Calculated properties

compound; space group; functional; result
BiLa6Se3S2; C2/m; r²SCAN+rVV10; "number of electrons in occupied 5d states per La atom 2.1; number of electrons in occupied 4f states per La atom 0.2; band center ε_4f − EF of occupied La states -2.23 eV; number of electrons in occupied 6s states per Bi atom 1.5; band center ε_6s − EF of occupied Bi states -10.95 eV; number of electrons in occupied 6p states per Bi atom 3.6"
Zr-Rh-Sn compound Zr2Rh3Sn2; R3m; r²SCAN; "number of electrons in occupied 4d states per Zr atom 2.9; band center ε_4d − EF of occupied Zr states -2.94 eV; number of electrons in occupied 4d states per Rh atom 8.4; band center ε_4d − EF of occupied Rh states -3.19 eV; number of electrons in occupied 5s states per Sn atom 1.3; band center ε_5s − EF of occupied Sn states -8.52 eV"
Sc4Se3S2; C2/m; r²SCAN; "number of electrons in occupied 3d states per Sc atom 1.8; number of electrons in occupied 4p states per Se atom 4.8; band center ε_4p − EF of occupied Se states -4.69 eV; number of electrons in occupied 3p states per S atom 4.8; band center ε_3p − EF of occupied S states -4.39 eV"
FeK2Cl2F2; C2/m; r²SCAN+U; "number of electrons in occupied 3p states per K atom 6.0; VBM-referenced center of mass of the occupied K 3p partial DOS -12.41 eV; number of electrons in occupied 3d states per Fe atom 6.2; VBM-referenced center of mass of the occupied Fe 3d partial DOS -3.12 eV; number of electrons in occupied 3p states per Cl atom 5.7; VBM-referenced center of mass of the occupied Cl 3p partial DOS -2.63 eV"
K2Mg3S4; P2/c; r²SCAN+rVV10; "number of electrons in occupied 3p states per K atom 6.0; VBM-referenced center of mass of the occupied K 3p partial DOS -12.82 eV; number of electrons in occupied 3p states per S atom 5.4; VBM-referenced center of mass of the occupied S 3p partial DOS -1.22 eV"
lanthanum ruthenium germanide (La2RuGe3); Fmmm; r²SCAN; "number of electrons in occupied 5d states per La atom 2.0; band center ε_5d − EF of occupied La states -2.26 eV; number of electrons in occupied 4f states per La atom 0.2; band center ε_4f − EF of occupied La states -1.34 eV; number of electrons in occupied 4d states per Ru atom 7.5; band center ε_4d − EF of occupied Ru states -1.71 eV"
Hf-Co-Zn compound Hf2Co3Zn; R-3m; r²SCAN; "number of electrons in occupied 5d states per Hf atom 3.3; band center ε_5d − EF of occupied Hf states -2.46 eV; number of electrons in occupied 3d states per Co atom 7.8; band center ε_3d − EF of occupied Co states -2.67 eV; number of electrons in occupied 3d states per Zn atom 9.9; band center ε_3d − EF of occupied Zn states -7.54 eV"
Ag-Ga compound AgGa8; I4/mmm; r²SCAN; "number of electrons in occupied 4d states per Ag atom 9.7; band center ε_4d − EF of occupied Ag states -5.40 eV; number of electrons in occupied 4s states per Ga atom 1.2; band center ε_4s − EF of occupied Ga states -5.28 eV; number of electrons in occupied 4p states per Ga atom 1.8; band center ε_4p − EF of occupied Ga states -4.44 eV"
calcium manganese nitride (Ca3Mn3N5); P-1; r²SCAN; "number of electrons in occupied 3d states per Mn atom 5.3; VBM-referenced center of mass of the occupied Mn 3d partial DOS -3.12 eV; number of electrons in occupied 2p states per N atom 4.5; VBM-referenced center of mass of the occupied N 2p partial DOS -4.00 eV"
tantalum niobium germanide (Ta2NbGe6); C222; r²SCAN; "number of electrons in occupied 4p states per Ge atom 2.7; band center ε_4p − EF of occupied Ge states -4.25 eV"
potassium hexahydroxostannate(IV); R-3; r²SCAN; "number of electrons in occupied 2p states per O atom 5.1; VBM-referenced center of mass of the occupied O 2p partial DOS -1.84 eV; number of electrons in occupied 1s states per H atom 0.3; VBM-referenced center of mass of the occupied H 1s partial DOS -4.73 eV"
spinel cobalt(II) chromite; -; r²SCAN+U; "number of electrons in occupied 3d states per Co atom 7.2; VBM-referenced center of mass of the occupied Co 3d partial DOS -2.83 eV; number of electrons in occupied 3d states per Cr atom 4.1; VBM-referenced center of mass of the occupied Cr 3d partial DOS -2.20 eV; number of electrons in occupied 2p states per O atom 5.1; VBM-referenced center of mass of the occupied O 2p partial DOS -3.85 eV"
Sr3Ag8Al3; C2/m; r²SCAN; "number of electrons in occupied 4d states per Ag atom 9.8; band center ε_4d − EF of occupied Ag states -5.15 eV; number of electrons in occupied 3p states per Al atom 2.8; band center ε_3p − EF of occupied Al states -2.43 eV"
YGeF7; P2_1/c; r²SCAN; "number of electrons in occupied 4d states per Y atom 0.9; VBM-referenced center of mass of the occupied Y 4d partial DOS -2.40 eV; number of electrons in occupied 4s states per Ge atom 0.5; VBM-referenced center of mass of the occupied Ge 4s partial DOS -6.83 eV; number of electrons in occupied 4p states per Ge atom 0.7; VBM-referenced center of mass of the occupied Ge 4p partial DOS -4.10 eV"
Y-Sc-Zn compound Y5ScZn4; Pmmm; r²SCAN; "number of electrons in occupied 4d states per Y atom 2.4; band center ε_4d − EF of occupied Y states -1.56 eV; number of electrons in occupied 3d states per Sc atom 1.7; band center ε_3d − EF of occupied Sc states -0.79 eV; number of electrons in occupied 3d states per Zn atom 9.9; band center ε_3d − EF of occupied Zn states -7.19 eV"
Ba-Pd-Cu-Al compound BaPdCuAl5; Imm2; r²SCAN; "number of electrons in occupied 3p states per Al atom 2.3; band center ε_3p − EF of occupied Al states -3.27 eV"
Ba-Rh-In compound BaRh2In5; Immm; r²SCAN; "number of electrons in occupied 5p states per In atom 2.1; band center ε_5p − EF of occupied In states -2.91 eV"
Fe-Ni-Pt compound Fe3Ni3Pt2; Pmmm; r²SCAN; "number of electrons in occupied 3d states per Fe atom 6.6; band center ε_3d − EF of occupied Fe states -3.35 eV; number of electrons in occupied 3d states per Ni atom 8.8; band center ε_3d − EF of occupied Ni states -2.19 eV; number of electrons in occupied 5d states per Pt atom 9.1; band center ε_5d − EF of occupied Pt states -4.05 eV"
Pd2La2SbAs; P-6m2; r²SCAN; "number of electrons in occupied 4p states per As atom 3.8; band center ε_4p − EF of occupied As states -3.40 eV"
V-Ru compound V7Ru5; Cmmm; r²SCAN; "number of electrons in occupied 3d states per V atom 3.8; band center ε_3d − EF of occupied V states -2.49 eV; number of electrons in occupied 4d states per Ru atom 7.3; band center ε_4d − EF of occupied Ru states -3.59 eV"
La-Co-Zn compound La3Co2Zn4; C2/m; r²SCAN; "number of electrons in occupied 5d states per La atom 2.7; band center ε_5d − EF of occupied La states -1.87 eV; number of electrons in occupied 4f states per La atom 0.2; band center ε_4f − EF of occupied La states -1.23 eV; number of electrons in occupied 3d states per Co atom 7.9; band center ε_3d − EF of occupied Co states -1.86 eV"
C13H17BO3; P-1; r²SCAN+rVV10; "number of electrons in occupied 2p states per O atom 4.6; VBM-referenced center of mass of the occupied O 2p partial DOS -3.60 eV"
Ca-Y-Pd compound CaYPd; I4mm; r²SCAN; "number of electrons in occupied 4d states per Y atom 2.1; band center ε_4d − EF of occupied Y states -1.74 eV; number of electrons in occupied 4d states per Pd atom 9.4; band center ε_4d − EF of occupied Pd states -3.35 eV"
TiMn3Ga2C2; P3m1; r²SCAN; "number of electrons in occupied 4p states per Ga atom 2.3; band center ε_4p − EF of occupied Ga states -3.60 eV; number of electrons in occupied 2p states per C atom 3.4; band center ε_2p − EF of occupied C states -5.02 eV"
vanadium silver antimonide (V2Ag3Sb4); P6_3/mmc; r²SCAN; "number of electrons in occupied 5p states per Sb atom 3.6; band center ε_5p − EF of occupied Sb states -3.16 eV"
thallium iron fluoride (Tl2FeF6); P-1; r²SCAN+U; "number of electrons in occupied 6s states per Tl atom 1.4; band center ε_6s − EF of occupied Tl states -3.82 eV; number of electrons in occupied 6p states per Tl atom 0.6; band center ε_6p − EF of occupied Tl states -4.32 eV; number of electrons in occupied 3d states per Fe atom 5.5; band center ε_3d − EF of occupied Fe states -7.00 eV"
Fe3Al2; Fdd2; r²SCAN; "number of electrons in occupied 3d states per Fe atom 6.8; band center ε_3d − EF of occupied Fe states -2.70 eV; number of electrons in occupied 3p states per Al atom 2.5; band center ε_3p − EF of occupied Al states -3.94 eV"
Sc6Ge2PSe3; C2/m; r²SCAN; "number of electrons in occupied 3p states per P atom 4.1; band center ε_3p − EF of occupied P states -3.36 eV; number of electrons in occupied 4p states per Se atom 4.8; band center ε_4p − EF of occupied Se states -4.51 eV"
C9H15NO7S; P1; r²SCAN+rVV10; "number of electrons in occupied 2p states per N atom 4.3; VBM-referenced center of mass of the occupied N 2p partial DOS -5.14 eV; number of electrons in occupied 3p states per S atom 1.3; VBM-referenced center of mass of the occupied S 3p partial DOS -7.26 eV"
thallium ytterbium sulfide (Tl3YbS3); P2_1/m; r²SCAN+rVV10; "number of electrons in occupied 3p states per S atom 4.6; VBM-referenced center of mass of the occupied S 3p partial DOS -1.92 eV"
potassium silver cadmium selenide (KAgCdSe2); Cmme; r²SCAN+rVV10; "number of electrons in occupied 4p states per Se atom 5.1; VBM-referenced center of mass of the occupied Se 4p partial DOS -2.01 eV"
RhBa6Te2I3; C2/m; r²SCAN+rVV10; "number of electrons in occupied 5p states per Ba atom 6.0; band center ε_5p − EF of occupied Ba states -14.83 eV; number of electrons in occupied 4d states per Rh atom 9.1; band center ε_4d − EF of occupied Rh states -2.18 eV; number of electrons in occupied 5s states per Te atom 1.9; band center ε_5s − EF of occupied Te states -11.76 eV"